DFT results

According to rVV10, WMo2S2Se4 [Cm, no. 8] (+1.2% uniaxial strain parallel to [010]) has a frequency of the lowest Γ-point optical mode (negative values denote imaginary frequencies) of 89.38 cm^-1.

At the rVV10 level, 1T-ZrTe2 [P-3m1] shows a D(E) averaged from about 0.4 eV below to about 0.4 eV above E_F of 0.323 states/eV per atom.

According to DFT (r2SCAN), Mg2CoPtSb2 [P-4m2] has a D(E) averaged from about 0.4 eV below to about 0.4 eV above E_F of 0.601 states/eV per atom and a highest phonon frequency at q = 0 for the cell used in the calculation of 294.7 cm^-1.

At the DFT (r2SCAN) level, Al3InNP2As [Pm, no. 6] shows a theoretical band-gap energy of 0.00 eV.

According to DFT-PBEsol, Al7As2Sb5 [R3m, no. 160] (-2% uniaxial strain parallel to [11-20]) has a frequency of the lowest Γ-point optical mode (negative values denote imaginary frequencies) of 29.95 cm^-1.

According to DFT-PBEsol, V2O [P-3m1, no. 164] (remark: doubtful: the cell is unstable against strain in DFT) has an elastic constant C11 of 324.3 GPa, an elastic constant C12 of 227.4 GPa, an elastic constant C13 of 173.9 GPa, an elastic constant C33 of 468.1 GPa and an elastic constant C44 of -334.8 GPa.

At the DFT (r2SCAN) level, YSc5WO12 [P1, no. 1] shows a formation energy from the elements of -3.58 eV atom⁻¹.

According to PET-OMAD-S (machine-learned potential), Cd2MgHg2ZnS6 [Cm, no. 8] (biaxial ε_∥ = -1%, (001) plane) has a volume per atom of 23.3 Å³ per atom.

At the PBEsol+U level, Li4CuNI2 [Immm, no. 71] (remark: without LO-TO splitting) shows a highest-frequency Γ mode without LO–TO splitting of 626 cm^-1.

According to DFT-PBEsol, CdB2GeO6 [R-3, no. 148] has an ε(0) of 10.0.

According to DFT-PBEsol, Cd6SeS5 [P-62m, no. 189] has an elastic constant C33 of 141.8 GPa, an elastic constant C44 of 7.22 GPa, a Poisson's ratio (Voigt–Reuss–Hill average) of 0.410, a longitudinal acoustic velocity (polycrystalline average) of 4.023 km s⁻¹, a transverse acoustic velocity v_T in polycrystalline form of 1.573 km s⁻¹ and a Θ_D (elastic) of 194.2 K.

According to DFT-PBEsol, GaAl2B2N5 [Imm2, no. 44] has an ε(0) of 10.5.

At the r2SCAN+rVV10 level, LaSc2In3N6 [P3m1] shows a volume per atom of 13.0 Å³ per atom.

According to PBEsol+SOC, Cs2RhClBr5 [I4mm, no. 107] has a D(E) averaged from about 0.2 eV below to about 0.2 eV above E_F of 0.978 states/eV per atom, a maximum atom-resolved spin moment of 0.328 μ_B and a largest orbital moment magnitude on any atom of 0.142 μ_B.

According to r2SCAN+rVV10, CaPdGa2Ge [I4mm, no. 107] has a D(E) averaged from about 0.2 eV below to about 0.2 eV above E_F of 0.298 states/eV per atom.

According to TASK, AgAlSnSe4 [I-4, no. 82] has a theoretical direct band gap of 2.130 eV.